Simulation summary

According to DFT-PBEsol, GeSnSe4 (Imma) (remark: without LO-TO splitting) has a maximum zone-center phonon frequency (no LO-TO splitting) of 238 cm^-1.

At the PET-MAD-S 1.6 (machine-learned potential) level, In2Al4NAs5 (P3m1) (remark: without LO-TO splitting) shows a maximum zone-center phonon frequency (no LO-TO splitting) of 711 cm^-1.

At the DFT-PBEsol level, LiAgClBr (P4/mmm) (remark: without LO-TO splitting) shows a maximum zone-center phonon frequency (no LO-TO splitting) of 177 cm^-1.

At the DFT-PBEsol level, rock-salt hafnium monoxide (fixed HfC cell) (remark: without LO-TO splitting) shows a maximum zone-center phonon frequency (no LO-TO splitting) of 309 cm^-1.